DFT results

Task: estimate the HSEsol result for monoclinic Co4P4TeSe3 (Pc).
Answer: me* 1.13 m₀

Q: What does DFT-PBEsol give for GdCuO2 (R-3m)?
A: The me* is 2.18 m₀.

Task: estimate the DFT (LDA) result for a sheet of GaSe2 (P-1) (4 layers) (remark: doubtful: the gap is so narrow that the bands may be inverted).
Answer: me* 0.23 m₀

Task: estimate the rev-vdW-DF2 result for orthorhombic ordered Sn1.5Ge1.5N4 (Imm2).
Answer: me* 0.14 m₀

Q: What does DFT (LDA) give for rhombohedral rubidium lithium bismuth chloride RbLi2BiCl6 (R-3)?
A: The me* is 0.92 m₀.

Q: What does r²SCAN+D3(BJ) give for MgCu2GeSe4 (I-42m)?
A: The me* is 0.10 m₀.

Task: estimate the GFN1-xTB (tight binding) result for Zr4SeS7 (R3m).
Answer: me* 1.96 m₀

Task: estimate the mBEEF result for hexagonal gold copper gallium oxide AuCuGa2O4 (P-6m2).
Answer: me* 0.44 m₀

Task: estimate the DFT-HSE06 result for Au2SeCl2 (P-1).
Answer: me* 0.56 m₀

Task: estimate the DFT-PBEsol result for tetragonal cesium tantalum oxide Cs3TaO4 (I-42m).
Answer: me* 0.47 m₀

Task: estimate the HSEsol result for hexagonal rubidium sodium arsenide Rb2NaAs (P63/mmc).
Answer: me* 0.13 m₀

Q: What does MS0 give for orthorhombic GaAl4P2As3 (Imm2) (remark: doubtful)?
A: The me* is 0.39 m₀.

Task: estimate the DFT-PBEsol result for monoclinic ordered Zn0.125Cd0.875S (Cm).
Answer: me* 0.12 m₀

Task: estimate the DFT-r2SCAN result for monoclinic gallium aluminum arsenide Ga2AlAs3 (Cc).
Answer: me* 0.17 m₀

Q: What does GLLB-SC give for tetragonal thallium zinc fluoride Tl2ZnF4 (I4/mmm)?
A: The me* is 0.53 m₀.

Task: estimate the mBEEF result for monoclinic AcCN2F (P21/m).
Answer: me* 0.99 m₀

Q: What does HISS give for orthorhombic ordered Cd0.2Zn0.8S (Imm2)?
A: The me* is 0.21 m₀.

Q: What does DFT-r2SCAN give for monoclinic HfSSe (C2/m)?
A: The me* is 0.56 m₀.

Q: What does r²SCAN+D3(BJ) give for triclinic BiSb5Se4S2Te3 (P1)?
A: The me* is 0.14 m₀.

Task: estimate the DFT-PBEsol result for monoclinic NaZn2AlSeS3 (Cm).
Answer: me* 0.20 m₀

Q: What does DFT-r2SCAN give for monoclinic barium zinc nickel oxide Ba3ZnNi2O6 (C2)?
A: The me* is 0.85 m₀.

Q: What does r²SCAN+D3(BJ) give for BiSb5Se6Te3 (Cm)?
A: The me* is 0.12 m₀.

Task: estimate the TASK result for AlSiO3 (P-31m).
Answer: me* 1.18 m₀

Task: estimate the TASK result for tetragonal titanium orthosilicate (I41md) (remark: doubtful).
Answer: me* 3.25 m₀

Task: estimate the WC result for monoclinic Cd3Zn2Te3Se2 (Cm).
Answer: me* 0.06 m₀

Task: estimate the DFT (LDA) result for CaCu2GeSe4 (I-42m).
Answer: me* 0.11 m₀

Task: estimate the rVV10 result for an atomically thin sheet of orthorhombic CdSnSCl2 (Cmcm) (2 layers).
Answer: me* 0.52 m₀

Task: estimate the vdW-DF3-opt1 result for monoclinic scandium aluminum niobium oxide Sc2AlNbO7 (Cm) (remark: doubtful).
Answer: me* 2.17 m₀

Q: What does HSE06+D3 give for an atomically thin sheet of tetragonal oxovanadium(V) phosphate (P4/nmm) (1 layer)?
A: The me* is 1.97 m₀.

Task: estimate the DFT-HSE06 result for tetragonal potassium copper carbide KCuC2 (P4/mmm).
Answer: me* 0.58 m₀

Task: estimate the DFT-r2SCAN result for monoclinic magnesium zinc tungsten nitride MgZn3W4N8 (C2/m) (remark: doubtful).
Answer: me* 0.53 m₀

Q: What does DFT-PBEsol give for monoclinic lithium hafnium zirconium nitride Li2Hf3ZrN6 (Cm) (remark: doubtful: it relaxed to a cell whose proportions differ from the given one's by over 8%)?
A: The me* is 0.61 m₀.